{"compound": "AlLaN4Sc2", "space_group": "R3m, no. 160", "method": "DFT-PBEsol", "cell volume per atom [Å^3/atom]": 11.9}
{"compound": "ClGa", "space_group": "Cmcm, no. 63", "method": "DFT (LDA)", "remark": "doubtful: it relaxed to a cell whose proportions differ from the given one's by over 8%", "cell volume per atom [Å^3/atom]": 23.7}
{"compound": "MgAg2Al2", "space_group": "C2/m", "method": "DFT-r2SCAN", "cell volume per atom [Å^3/atom]": 17.4}
{"compound": "TiTa4Mo", "space_group": "C2/m", "system": "-1.5% uniaxial strain along [100]", "method": "r²SCAN+D3(BJ)-ATM+SOC", "cell volume per atom [Å^3/atom]": 17.2}